compound & system & theory & remark & Ru Bader charge (ground state) [e] & Bader charge of Ru with the core hole (hole charge included) [e] \\
\hline
bare Ru(0001) slab & surface Ru atom (bonded to H and 9 Ru, and to C of the adsorbate; 0.1 Å above the adsorbate-free surface's top heavy atom) beside the adsorbed product of the step NMe2* → MeN=CH2* + H* (earlier: NMe2 is adsorbed alone), areal coverage of 0.99 per square nanometer & r2SCAN on r2SCAN+rVV10 geometries & the product may have lower forms & 0.16 & -0.17 \\